DFT results

* yttrium–gallium co-doped tetragonal ZrO2 (P42/nmc), on 6.25% and 6.25% of cation sites respectively, with 3.12% of O sites vacant as compensation, relaxed lattice parameters and positions (zero stress), one Zr28Y2Ga2O62 SQS, no configurational averaging: HSE06 on r²SCAN+rVV10 geometries (remark: not checked against measurements) highest occupied energy level vs. that of the polar Pca2_1 polymorph, aligned on the anions -0.12 eV, E_CBM − E_CBM(polar Pca21 phase), aligned at the anions 0.28 eV